tetragonal TiTaN2 in I4_1/amd, no. 141, Zn_i defect, chemically ordered alloy | RPBE on r²SCAN geometries (remark: not checked against measurements) | E_sol(Zn) vs. bulk Zn: 8.80 eV